SrLaCrO₄ [I4mm] was studied in r²SCAN, where its density equals 6.13 g/cm³, its energy above competing phases equals -25 meV/atom and its cohesive energy equals 6.09 eV/atom.

VMnB₃ [Cmcm] was studied in r²SCAN, where its volume equals 8 Å³/atom.

Within DD-r²SCANH with spin-orbit coupling, Cs2BeF4 [Pnma] is found to have an excess of the least direct gap over the band gap by DD-r2SCANH of 0.08 eV.

Ni5Be3 [P4/mmm] was studied in r²SCAN, where its volume equals 9 Å³/atom.

SiNH6F2 [P-3] was studied in r²SCAN+D4, where its net moment equals 0.0 μB/atom.

WCo₇P₂ [I4/mmm] was studied in r²SCAN, where its volume equals 11 Å³/atom.

Ba₂HgWO₆ [Fm-3m] was studied in r²SCAN, where its energy of formation equals -2.4 eV/atom.

Within r²SCAN+rVV10, ReOCl2 [Immm] is found to have a volume of 19 Å³/atom.

Within r²SCAN+rVV10, CsSc₂F₇ [Cmcm] is found to have a density of 3.27 g/cm³, an energy above competing phases of 42 meV/atom and a cohesive energy of 5.60 eV/atom.

Within r²SCAN+rVV10, Cu2S [P42/mnm] is found to have a net moment of 0.0 μB/atom.

marcasite-type OsTe₂ was studied in r²SCAN+rVV10, where its energy given off on taking up O2 equals 3.17 eV per molecule and its mass that the first step takes up as O2 equals 21.6 %.

Within an optimally tuned hybrid (PBE-based, with a spin-orbit correction), NaCaSb [F-43m] is found to have a computed excess of the least direct gap over the band gap, by the optimally tuned hybrid of 0.34 eV.